DFT results

1. LuYPtAg in No. 216: DFT (r2SCAN) volumetric mass density 10.97 g/cc, E_compound − E_competing phases 35 meV atom⁻¹, cohesive energy Ec 5.08 eV atom⁻¹, Fermi-level density of states 0.57 per eV per atom
2. LiCaAs in No. 62: DFT (r2SCAN) volumetric mass density 3.30 g/cc, E_compound − E_competing phases -91 meV atom⁻¹, cohesive energy Ec 3.41 eV atom⁻¹
3. ThSn in Fm-3m: DFT (r2SCAN) volumetric mass density 8.79 g/cc, E_compound − E_competing phases 17 meV atom⁻¹, cohesive energy Ec 5.23 eV atom⁻¹, Fermi-level density of states 0.27 per eV per atom
4. Hg2AuNbF6 in No. 162: vdW-DF3-opt2 volumetric mass density 8.45 g/cc, E_compound − E_competing phases 32 meV atom⁻¹, Fermi-level density of states 0.08 per eV per atom
5. RbRh2TaO6 in No. 148: DFT (r2SCAN) volumetric mass density 5.80 g/cc, E_compound − E_competing phases 63 meV atom⁻¹, cohesive energy Ec 5.48 eV atom⁻¹
6. ZnB2N2 in No. 164: r²SCAN+rVV10 volumetric mass density 3.66 g/cc, E_compound − E_competing phases 29 meV atom⁻¹, cohesive energy Ec 5.87 eV atom⁻¹, Fermi-level density of states 0.05 per eV per atom
7. BaAcAgO3 in No. 160: DFT (r2SCAN) volumetric mass density 6.69 g/cc, cohesive energy Ec 5.27 eV atom⁻¹
8. ZnInGaO4 in No. 160: DFT (r2SCAN) volumetric mass density 6.39 g/cc, E_compound − E_competing phases 22 meV atom⁻¹, cohesive energy Ec 4.46 eV atom⁻¹ [experiment: ZnInGaO4 (R-3m): density = 6.1 g/cm³ (single crystal, epitaxial film, X-ray reflectivity)]
9. Cs2Br3Cl3 in No. 26: r²SCAN+rVV10 volumetric mass density 3.67 g/cc, E_compound − E_competing phases 5 meV atom⁻¹, cohesive energy Ec 2.52 eV atom⁻¹
10. FeRuSi in No. 164: DFT-PBE volumetric mass density 8.37 g/cc, E_compound − E_competing phases 49 meV atom⁻¹, cohesive energy Ec 5.79 eV atom⁻¹, Fermi-level density of states 0.55 per eV per atom
11. Ca3La(BO3)3 in No. 40: DFT (r2SCAN) volumetric mass density 3.54 g/cc, E_compound − E_competing phases 30 meV atom⁻¹, cohesive energy Ec 6.58 eV atom⁻¹
12. HfZnAl2 in No. 123: DFT (r2SCAN) volumetric mass density 7.57 g/cc, E_compound − E_competing phases -11 meV atom⁻¹, cohesive energy Ec 4.18 eV atom⁻¹, Fermi-level density of states 0.24 per eV per atom